DFT results

CrV7 (I4/mmm) by HSE06 => near-Fermi-level density of states (DOS, window half-width ≈ 0.2 eV) 1.198 states/eV per atom
Ni3Si2Y (P6_3/mmc) by r²SCAN => E_form -0.75 eV/atom